Computed values

1. polar orthorhombic (Pca21) Hf0.5Zr0.5O2 with Ti on 6.25% of the cation sites, (111) film at +3% biaxial strain, one quasi-random Hf15Zr15Ti2O64 cell, uniform polarization reversal with oxygen crossing the cation planes, through Pbcm: DFT-LDA (remark: the same calculation in r2SCAN+rVV10 missed its lab check; real films switch at far lower fields) intrinsic coercive field from the path's steepest slope (forward) 16.1 MV/cm, intrinsic coercive field from the path's steepest slope (backward) 17.4 MV/cm
2. SiCl4 adsorbed on β-Si3N4(0001) bearing 6.0 Si–H bonds and 6.0 NH groups per nm², molecular adsorbate, areal density 0.67 nm⁻²: RPA@PBEsol//r2SCAN+rVV10 (remark: not checked against measurements) adsorption energy (negative if bound) -0.28 eV